{"compound": "NaPF6 (sodium hexafluorophosphate)", "space_group": "Fm-3m, #225", "measured": "density 2.505 g/cm³ (cubic)", "method": "r2SCAN+rVV10", "mass density [g/cm^3]": 2.46, "signed distance to the hull of all other phases (positive above) [meV/atom]": 20, "atomisation energy per atom [eV/atom]": 4.20}
{"compound": "Ti4RuAg intermetallic", "space_group": "P4/mmm, #123", "method": "r²SCAN", "mass density [g/cm^3]": 6.84, "signed distance to the hull of all other phases (positive above) [meV/atom]": 15, "atomisation energy per atom [eV/atom]": 4.94, "electronic density of states at the Fermi level N(EF) [per eV per atom]": 0.47}
{"compound": "ZnCrO4 (zinc chromate(VI))", "space_group": "Cmcm, #63", "method": "r²SCAN", "mass density [g/cm^3]": 4.21, "signed distance to the hull of all other phases (positive above) [meV/atom]": -44, "atomisation energy per atom [eV/atom]": 4.49}
{"compound": "Sc7CrW12O48 (scandium chromium tungsten oxide)", "space_group": "P1, #1", "method": "r²SCAN", "mass density [g/cm^3]": 4.52, "signed distance to the hull of all other phases (positive above) [meV/atom]": 5, "atomisation energy per atom [eV/atom]": 6.61}
{"compound": "Cu", "space_group": "Fm-3m", "system": "no spin", "measured": "Cu (Fm-3m): density 8960 kg/m³ (at STP), cohesive energy 3.53 eV per atom (sublimation energy)", "method": "r²SCAN", "mass density [g/cm^3]": 9.23, "atomisation energy per atom [eV/atom]": 3.89, "electronic density of states at the Fermi level N(EF) [per eV per atom]": 0.285}
{"compound": "Mn3ZnN antiperovskite", "method": "r²SCAN", "mass density [g/cm^3]": 6.57, "signed distance to the hull of all other phases (positive above) [meV/atom]": -17, "electronic density of states at the Fermi level N(EF) [per eV per atom]": 0.34}
{"compound": "NaNi2O4 (sodium nickel oxide)", "space_group": "P2/m, #10", "method": "r²SCAN", "mass density [g/cm^3]": 4.47, "signed distance to the hull of all other phases (positive above) [meV/atom]": 16, "atomisation energy per atom [eV/atom]": 4.36}
{"compound": "In15Ge16ReTe48", "space_group": "C2", "method": "r2SCAN+rVV10", "mass density [g/cm^3]": 6.02, "signed distance to the hull of all other phases (positive above) [meV/atom]": 18, "atomisation energy per atom [eV/atom]": 3.15, "electronic density of states at the Fermi level N(EF) [per eV per atom]": 0.00}
{"compound": "LaNiZn intermetallic", "space_group": "P-62m, #189", "method": "r²SCAN", "mass density [g/cm^3]": 7.38, "signed distance to the hull of all other phases (positive above) [meV/atom]": 7, "atomisation energy per atom [eV/atom]": 3.70, "electronic density of states at the Fermi level N(EF) [per eV per atom]": 0.70}
{"compound": "brucite (MDH)", "measured": "density 2.37 g/cm³ (brucite, 298 K), cohesive energy 2005.9 kJ/mol, or 4.1579 eV per atom (298 K)", "method": "r2SCAN+rVV10", "mass density [g/cm^3]": 2.47, "signed distance to the hull of all other phases (positive above) [meV/atom]": -21, "atomisation energy per atom [eV/atom]": 4.35}
{"compound": "Sr4Zr3O10 (strontium zirconium oxide)", "space_group": "Pbca, #61", "method": "r²SCAN", "mass density [g/cm^3]": 5.27, "signed distance to the hull of all other phases (positive above) [meV/atom]": 5, "atomisation energy per atom [eV/atom]": 6.61}
{"compound": "GaAl31N32 (gallium aluminum nitride)", "space_group": "P-43m, #215", "method": "r²SCAN", "mass density [g/cm^3]": 3.36, "signed distance to the hull of all other phases (positive above) [meV/atom]": 24, "atomisation energy per atom [eV/atom]": 5.76}
{"compound": "Pr7Pt3 intermetallic", "space_group": "P63mc, #186", "method": "r²SCAN", "mass density [g/cm^3]": 8.80, "signed distance to the hull of all other phases (positive above) [meV/atom]": -11, "electronic density of states at the Fermi level N(EF) [per eV per atom]": 1.02}
{"compound": "chalcopyrite magnesium silicon arsenide", "method": "r²SCAN", "mass density [g/cm^3]": 3.60, "signed distance to the hull of all other phases (positive above) [meV/atom]": -21, "atomisation energy per atom [eV/atom]": 3.45}
{"compound": "Mg3TeO6 (magnesium orthotellurate)", "space_group": "R3, #146", "measured": "Mg3TeO6 (rhombohedral Mg3TeO6 type, R-3): density 4.47 g/cm³ (X-ray density)", "method": "r2SCAN+rVV10", "mass density [g/cm^3]": 4.72, "atomisation energy per atom [eV/atom]": 4.89}
{"compound": "Th2PdSi3", "space_group": "Fmmm", "method": "r2SCAN+rVV10", "mass density [g/cm^3]": 8.74, "signed distance to the hull of all other phases (positive above) [meV/atom]": -41, "atomisation energy per atom [eV/atom]": 6.20, "electronic density of states at the Fermi level N(EF) [per eV per atom]": 0.31}
{"compound": "LaPd3S4", "space_group": "Pm-3n", "method": "r²SCAN", "mass density [g/cm^3]": 6.28, "signed distance to the hull of all other phases (positive above) [meV/atom]": -40, "atomisation energy per atom [eV/atom]": 4.63, "electronic density of states at the Fermi level N(EF) [per eV per atom]": 0.44}
{"compound": "Pt2Mo-type MoNi2", "method": "r2SCAN+rVV10", "mass density [g/cm^3]": 9.91, "signed distance to the hull of all other phases (positive above) [meV/atom]": 7, "atomisation energy per atom [eV/atom]": 5.32, "electronic density of states at the Fermi level N(EF) [per eV per atom]": 0.68}
{"compound": "Ca6Mg2Cd intermetallic", "space_group": "P-62m, #189", "method": "r2SCAN+rVV10", "mass density [g/cm^3]": 2.11, "signed distance to the hull of all other phases (positive above) [meV/atom]": 30, "atomisation energy per atom [eV/atom]": 2.12, "electronic density of states at the Fermi level N(EF) [per eV per atom]": 0.87}
{"compound": "Li4MgSi", "space_group": "P6/mmm", "method": "r²SCAN", "mass density [g/cm^3]": 1.38, "signed distance to the hull of all other phases (positive above) [meV/atom]": 31, "atomisation energy per atom [eV/atom]": 2.31, "electronic density of states at the Fermi level N(EF) [per eV per atom]": 0.16}
{"compound": "CsNdCuTe3", "space_group": "Cmcm", "method": "r²SCAN", "mass density [g/cm^3]": 5.40, "signed distance to the hull of all other phases (positive above) [meV/atom]": 59, "electronic density of states at the Fermi level N(EF) [per eV per atom]": 0.77}
{"compound": "Mg2Ir5GeB2", "space_group": "P4/mbm, #127", "method": "r²SCAN", "mass density [g/cm^3]": 14.19, "signed distance to the hull of all other phases (positive above) [meV/atom]": -77, "atomisation energy per atom [eV/atom]": 6.08, "electronic density of states at the Fermi level N(EF) [per eV per atom]": 0.12}
{"compound": "Al8GeO14", "space_group": "Pmc21", "method": "r²SCAN", "mass density [g/cm^3]": 3.21, "signed distance to the hull of all other phases (positive above) [meV/atom]": 96, "atomisation energy per atom [eV/atom]": 6.17}
{"compound": "Er2Ge2O7", "space_group": "Fd-3m", "measured": "Er2Ge2O7 (P41212): density 6.94 g/cm³ (single crystal, X-ray density, X-ray diffraction)", "method": "HSE06", "mass density [g/cm^3]": 8.25, "signed distance to the hull of all other phases (positive above) [meV/atom]": -36}